Computed values

formula, space group, case, observed, functional, remark, result
ordered Ba0.75Ca0.25Se, Pm-3m, -, -, evGW0@r2SCAN, -, calculated band gap 3.4 eV
SrZn2Al2, Fmmm, -, -, MS-B86bl, -, volume 21 Å³/atom
Sn3GeSi2, Imm2, -, -, PBEsol, -, lowest optical phonon at the zone centre (negative if imaginary) 43.80 cm⁻¹
TaRuCo, P63/mmc, at 9 GPa, -, PET-OMat-S (machine-learned potential), -, lowest optical phonon at the zone centre (negative if imaginary) 91.72 cm⁻¹
AlIn6Sb7, I-4m2, -, -, PET-MAD-S 1.6 (machine-learned potential), without LO-TO splitting, highest zone-center phonon 302 cm-1
Si2CGe, P63mc, ε_biax = -0.75% in the (0001) plane, -, GFN1-xTB (tight binding), -, volume 16 Å³/atom
SrCO3, C2/m, -, SrCO3 (Pnma): formation enthalpy = -1220.1 kJ/mol (298 K), SevenNet-0 (machine-learned potential), -, formation energy -2.3 eV/atom
ZnLaAs, Cmcm, -, -, PET-OMat-S (machine-learned potential), -, volume 23 Å³/atom
ZnBeS2, Pmn21, -, -, PBEsol, -, electron effective mass 0.39 m_e
InB5P4As2, P3m1, -, -, PBEsol, -, formation energy -0.2 eV/atom
orthorhombic TiBaO3, -, -, "TiBaO3 (P4mm): smallest direct gap = 3.05 eV (298 K, optical absorption)", HSE06, -, calculated smallest direct gap 4.180 eV
wurtzite BeO, P63mc, ε_biax = +2% in the (10-10) plane, "unstrained BeO (bromellite, P63mc): highest zone-centre phonon = 1097 cm⁻¹ (Raman)", PBEsol, without LO-TO splitting, highest zone-center phonon 852 cm-1
AlZn2MgCa, I-4m2, -, -, LDA, doubtful: it includes the strain energy of another functional's geometry, formation energy -0.2 eV/atom
ReTaSi, P-62m, -, -, r2SCAN, -, density of states within about 0.2 eV of the Fermi level 0.623 states/eV per atom
RbH2I, Pmmn, in the CsH2I lattice, -, r2SCAN, -, calculated smallest direct gap 4.980 eV
Ag5Au2, C2/m, -, -, HSEsol+SOC, -, density of states within about 0.2 eV of the Fermi level 0.213 states/eV per atom